DFT results

Crystal	Symmetry	Method	Remark	Result
VTa2TiC2	P3m1, no. 156	r2SCAN	the magnetic order is undecided	largest atomic moment 0.08 μB; magnetisation 0.05 T; size of the spin polarisation at Fermi level 10 %; lead of parallel spins over the best other order 3 meV per magnetic atom
Fm-3m Cu(111) on P63/mmc NiSb(10-10), fit 3	-	r2SCAN+rVV10	-	work of separation 1.81 J/m²; shortest distance across 2.44 Å; contact potential 0.191 eV
CeO2(111) [Fm-3m]/Bi2Ti4O11(201) [C2/c]	-	r2SCAN+rVV10	-	work of separation 1.07 J/m²; shortest distance across 1.92 Å; interface dipole -0.751 eV
I4/mmm In(001) on Pnma Cd2GeAs4(001)	-	r2SCAN+rVV10	-	shortest distance across 2.75 Å; interface dipole -0.684 eV
P-3m1 HfSe2(0001) on R-3m Ba3V2O8(0001)	-	r2SCAN+rVV10	-	work of separation 0.266 J/m²; shortest distance across 3.28 Å; interface dipole 0.582 eV
AlP0.125As0.875/ZnTe0.0625Se0.9375 grown on ZnTe0.0625Se0.9375(110)	-	HSE06 + SOC	this method failed a lab check: barrier for electrons	electron barrier from the first layer into the second -0.149 eV
GaN(10-10) [P63mc]/Al4CO4(110) [Cmc21] heterojunction	-	r2SCAN+rVV10 with HSE06 band edges	-	valence offset (film less substrate) 0.0993 eV; conduction offset (film less substrate) -1.91 eV
CdGeAs2(110) [I-42d]/CdSiAs2(110) [I-42d] heterojunction	-	r2SCAN+rVV10 with HSE06 band edges	-	valence offset (film less substrate) 0.270 eV; conduction offset (film less substrate) -0.729 eV
CdSe(10-10) [P63mc]/Al2O3(0001) [R-3c]	-	r2SCAN+rVV10	-	work of separation 0.925 J/m²; shortest distance across 2.31 Å; interface dipole 1.80 eV
TiRu(110) [Pm-3m]/LiO(11-20) [P63/mmc]	-	r2SCAN+rVV10	-	shortest distance across 1.91 Å; interface dipole 1.53 eV
TiO2(112) [I41/amd]/AlP(110) [F-43m], lattice match 2	-	r2SCAN+rVV10	-	work of separation 1.14 J/m²; shortest distance across 1.74 Å; interface dipole -0.105 eV
I-42m Cu2WS4(001) on Pnma BeAl2O4(101)	-	r2SCAN+rVV10 with HSE06 band edges	-	valence offset (film less substrate) 1.24 eV; conduction offset (film less substrate) -4.87 eV
CuAlSe2(101) [I-42d]/CuInS2(101) [I-42d] heterojunction	-	r2SCAN+rVV10 with HSE06 band edges	-	valence offset (film less substrate) -0.0480 eV; conduction offset (film less substrate) 1.07 eV
In2O3(100) [Ia-3]/SiO2(10-11) [P3221] heterojunction, lattice match 2	-	r2SCAN+rVV10 with HSE06 band edges	-	valence offset (film less substrate) 2.46 eV; conduction offset (film less substrate) -2.80 eV
Ca2CdZnZr2Ti2O12	P42	MS2	-	volume 11.6 Å³ per atom
Mn2CoH6	Fm-3m	r2SCAN	-	magnetic moment 0.00 μB per atom